{"formula": "Ta5NbCN2", "sg": "P1", "xc": "DFT-PBEsol", "remark": "doubtful: it includes the strain energy of another functional's geometry", "E_mix (ref. Ta5NbN3 and Ta5NbC3, both Cm) [meV/atom]": -25.43}